First-principles data

## an isolated pair of neutral Sc and Rb atoms, lowest electronic state found, relative to the separate atoms
scalar-relativistic ωB97M-V results
remark: not checked against measurements
pair potential V(r) at r = 0.25 Å: 8358.2 eV
pair potential V(r) at r = 0.3 Å: 5482.6 eV
pair potential V(r) at r = 0.35 Å: 3817.8 eV
pair potential V(r) at r = 0.4 Å: 2658.5 eV
pair potential V(r) at r = 0.45 Å: 1875.7 eV
pair potential V(r) at r = 0.5 Å: 1367.0 eV

## monoclinic HfO4Zr (Pc, monoclinic), F-vacancy pair (F_O–V_O), an ordered alloy, in its lowest form at each charge
r²SCAN results
remark: not checked against measurements
relaxation volume of the defect with charge +1, electron chemical potential at the VBM: -1.4 Å3
Ω_rel for q = +1 with E_F at the conduction-band minimum: 0.6 Å3
formation energy shift per percent of tensile biaxial (001) strain, q = +1, at E_F = E_V: -6 meV/%
strain derivative of the defect formation energy under uniaxial tension along [100], charge state +1, Fermi level at the VBM: -16 meV/%

## low-density amorphous InGaZnO4 (4.75 g/cm³), O atom (bonded to 2 In and 1 Ga at 1.85 to 2.12 Å), defect-free, quenched sample 8
LAK on r²SCAN geometries results
remark: such values missed their lab check; a learned potential made the glass
¹⁷O NMR quadrupolar coupling parameter C_Q: 4.81 MHz

## organosilicate glass (SiCOH) with 25% of its bridges as Si-CH2-Si (Si32C16O48H32 model), one H2O molecule, at one cell's bottleneck, in a ring of 9 Si, 3 C and 6 O atoms, centred 0.74 Å from the nearest atom of the undisturbed glass, closest contact H to H 1.85 Å
r²SCAN on r²SCAN+rVV10 geometries results
remark: not checked against measurements; the glass is a bond-switching model
permeation energy barrier ΔE_perm (top of the easiest pathway through the glass, with the free gas as zero): 0.56 eV
diffusion activation energy E_D (maximum along the most favourable pathway through the glass, measured from the most stable site): 0.96 eV

## V_O + Cl near the interface of a-HfO2 on a-InGaZn4O7, 0.6 Å into the amorphous InGaZn4O7 from interface 1
r²SCAN results
remark: one site in one model; a nearby site is lower; a lower state of another sort isn't counted; includes a wider rearrangement of the stack; a lower structure may be missing; not checked against measurements
energy released on binding a free Cl atom, with the Fermi level at the valence-band maximum of amorphous InGaZn4O7: 1.75 eV
chlorine binding energy (positive when bound, relative to the free atom) for a midgap Fermi level in amorphous InGaZn4O7: 2.41 eV
energy required to remove the Cl atom to a free atom, with the Fermi level at the CBM of amorphous InGaZn4O7: 3.07 eV

## OH-terminated amorphous HfO2 (6.7 OH nm⁻²), O atom (in CO2; bonded to C; accepting an H bond from O) of reacted CO2 (turned into CHO3 (with OH from the slab, on Hf)), coverage 0.84 per nm²
r²SCAN on r²SCAN+rVV10 geometries results
remark: one small patch, and a learned potential made the glass; other products may be lower
ground-state q_Bader(O): -1.25 e
Bader charge on O in the core-hole state, including the charge of the hole: -0.70 e
number of electrons gained by the adsorbate on core-hole formation from Bader analysis, which overestimates the charge transfer: 0.32

## the gas-phase dissociative electron attachment e⁻ + NiF(acac) → Ni(acac)⁻ + F, acac: acetylacetonato
r²SCAN-D4//ωB97X-D3(BJ) results
remark: not checked against measurements
thermochemical reaction threshold ΔE(0 K): 4.29 eV

## cubic Cu (Fm-3m, cubic), under a constant hydrostatic pressure of 8 GPa, in tension along [100], other stresses relaxed, stress and strain counted from the hydrostatic state
r²SCAN results
remark: not checked against measurements; approximate; only a few wavevectors were tested
true stress at the onset of the first instability (elastic): 11.0 GPa
relative elongation ΔL/L_0 at the first loss of stability: 8.9 %